Computed values

Al (aluminium) (Fm-3m), 90° Lomer dislocation, Burgers vector 1/2⟨110⟩, line along ⟨110⟩, glide plane (001), core structure: spread on (001), dipole array with cores 42 Å apart by PBEsol (remark: not checked against measurements) → E/L (core + elastic) 0.727 eV/Å, volume change per unit length of dislocation 7.5 Å³/Å